a Σ11(113) grain boundary in Cu with C in hole 1 and C for its roomy atom and S for its tight atom, in a 3-fold cell by r2SCAN (VASP, on a learned potential's structure, coarse mesh) → per-defect segregation energy -0.68 eV
Cu Σ11(113) grain boundary with O at interstitial sites 1 and 2 by r²SCAN → per-defect segregation energy -0.82 eV, grain boundary energy per unit area -2.12 J/m², volume expansion per unit boundary area 1.75 Å, specific resistance γR 1.437 fΩ m²
C-doped Ru (10-15) GB (interstitial site 1) by r²SCAN → per-defect segregation energy -1.53 eV, grain boundary energy per unit area 1.15 J/m², volume expansion per unit boundary area 0.367 Å, specific resistance γR 0.688 fΩ m²
Cl-doped Ir Σ13(320) boundary (dopant on the loose substitutional site) by r2SCAN (VASP, on a learned potential's structure, cutoff ev: 450, mesh ang: 32) → per-defect segregation energy -3.33 eV
O-doped Ru (21-30) GB (interstitial site 1) by r2SCAN (our DFT code, on a learned potential's structure, mesh ang: 48) → per-defect segregation energy -2.17 eV
Σ3 (111) twin boundary in molybdenum with oxygen replacing the host atom at one spacious site per 2 boundary unit cells by r2SCAN (VASP, on a learned potential's structure, cutoff ev: 450, mesh ang: 32, semicore: True) → per-defect segregation energy -2.13 eV, grain boundary energy per unit area 1.09 J/m²
Σ5(310) GB in Rh with interstitial B at site 1 by r2SCAN (our DFT code, on a learned potential's structure, coarse mesh) → per-defect segregation energy -1.09 eV, grain boundary energy per unit area 0.71 J/m²
Σ27(552) grain boundary in Mo with C at interstitial site 2 and substitutional S at the tight site by r2SCAN (VASP, on a learned potential's structure, grain ang: 15, mesh ang: 32, relaxed ang: 10) → per-defect segregation energy -2.37 eV
Ru (10-13) grain boundary with C at interstitial sites 1 and 3 and O at interstitial site 2 by r²SCAN → per-defect segregation energy -0.83 eV, grain boundary energy per unit area -0.99 J/m², volume expansion per unit boundary area 0.913 Å, specific resistance γR 1.028 fΩ m²
Σ13(510) grain boundary in Cu with C at interstitial site 1, O at the roomy substitutional site and a vacancy at the tight site by r2SCAN (our DFT code, on a learned potential's structure, coarse mesh) → per-defect segregation energy -0.86 eV
Cu Σ11(113) GB (2× supercell) with S substituted at its most open site by LDA (VASP, on a learned potential's structure, mesh ang: 32) → per-defect segregation energy -0.2 eV, grain boundary energy per unit area 0.24 J/m²
a (10-13) grain boundary in Ru with its roomy atom taken out by PET-MAD (a learned potential, grain ang: 18, relaxed ang: 12) → per-defect segregation energy 0.335 eV, grain boundary energy per unit area 2.49 J/m², volume expansion per unit boundary area 0.668 Å
Rh Σ11(332) GB (form II) with C_i (site 1) + H_i (site 2) + S_Rh (loose site) + C_Rh (tight site) by r2SCAN (our DFT code, on a learned potential's structure, mesh ang: 32) → per-defect segregation energy -0.3 eV, grain boundary energy per unit area 0.89 J/m²
a Σ27(115) grain boundary in Co with O in hole 1 by r2SCAN (our DFT code, mesh ang: 45) → per-defect segregation energy -1.03 eV, grain boundary energy per unit area 0.19 J/m²
a Σ3(112) grain boundary in Cu with S in hole 1 and O for its tight atom by r²SCAN → per-defect segregation energy -0.71 eV, volume expansion per unit boundary area 1.57 Å
Σ11(113) grain boundary in Ir with substitutional P at the loose site by r2SCAN (VASP, on a learned potential's structure, mesh ang: 32, spin orbit: True) → per-defect segregation energy -1.54 eV, grain boundary energy per unit area -1.47 J/m²
(100) twist grain boundary (Σ5) of W decorated with N in interstitial void no. 2 by r2SCAN (our DFT code, on a learned potential's structure, coarse mesh, spin orbit: True) → per-defect segregation energy -3.35 eV, grain boundary energy per unit area 1.96 J/m²
N-segregated Σ11(113) GB of Rh (2× cell, interstitial position 1) by r²SCAN → per-defect segregation energy -0.43 eV, grain boundary energy per unit area 0.22 J/m², volume expansion per unit boundary area 0.336 Å, specific resistance γR 0.29 fΩ m²
Mo Σ9(221) grain boundary with a vacancy at the loose site by r2SCAN (our DFT code, on a learned potential's structure, coarse mesh) → per-defect segregation energy -0.486 eV, grain boundary energy per unit area 3.77 J/m²
Σ5(210) GB in Rh with interstitial O at site 1 by r²SCAN → per-defect segregation energy -1.47 eV, grain boundary energy per unit area 0.0200 J/m², volume expansion per unit boundary area 0.955 Å, specific resistance γR 0.768 fΩ m²
a Σ11(113) grain boundary in Rh with S for its roomy atom by LDA (VASP, on a learned potential's structure, mesh ang: 31.5) → per-defect segregation energy -0.91 eV, grain boundary energy per unit area -0.69 J/m²
a (10-15) grain boundary in Ru with S in hole 2 by r²SCAN → per-defect segregation energy -2.06 eV, grain boundary energy per unit area 0.9 J/m², volume expansion per unit boundary area 0.494 Å, specific resistance γR 0.847 fΩ m²
Ir Σ5(310) GB (2× cell) with S_i (site 1) + N_Ir (loose site) by r2SCAN (VASP, on a learned potential's structure, cutoff ev: 450, mesh ang: 24) → per-defect segregation energy -1.56 eV
second configuration of the Σ9(114) grain boundary in tungsten with chlorine substituted at the large-volume site by HSE06 (our DFT code, on a learned potential's structure, mesh ang: 24) → per-defect segregation energy -2.66 eV
Σ = 7 (0001) twist boundary in ruthenium with O occupying interstice 1 and S replacing the Ru atom at the roomy site by r2SCAN (VASP, on a learned potential's structure, coarse mesh) → per-defect segregation energy -1.67 eV, grain boundary energy per unit area 0.0500 J/m²
Σ13(510) grain boundary in tungsten with boron segregated to interstitial site 1 by r²SCAN → per-defect segregation energy -4.61 eV, volume expansion per unit boundary area 0.360 Å, specific resistance γR 1.005 fΩ m²
Σ17(223) boundary in cobalt whose interstice 1 is occupied by nitrogen by r²SCAN → per-defect segregation energy -0.6 eV, grain boundary energy per unit area 0.72 J/m², volume expansion per unit boundary area 0.211 Å, specific resistance γR 0.928 fΩ m²
Cu Σ5(210) GB + C_i (site 1, ×2 cell) by r²SCAN → per-defect segregation energy -0.89 eV, grain boundary energy per unit area 0.51 J/m², volume expansion per unit boundary area 0.447 Å, specific resistance γR 0.403 fΩ m²
Σ17(530) boundary in molybdenum whose interstice 2 is occupied by carbon by r²SCAN → per-defect segregation energy -2.24 eV, volume expansion per unit boundary area 0.308 Å
Ir Σ5(210) GB with interstitial P (site 1) and interstitial B (site 2) in a 2× supercell by r²SCAN → per-defect segregation energy -1.70 eV, grain boundary energy per unit area -0.0300 J/m², volume expansion per unit boundary area 0.757 Å, specific resistance γR 0.689 fΩ m²
Σ5(310) GB in Ir with interstitial Si at site 1 by r2SCAN (our DFT code, on a learned potential's structure, mesh ang: 32) → per-defect segregation energy -1.23 eV
a Σ9(221) grain boundary in Cu with C in hole 1 and O for its roomy atom and S for its tight atom by r²SCAN → per-defect segregation energy -0.7 eV, grain boundary energy per unit area -0.89 J/m², volume expansion per unit boundary area 1.95 Å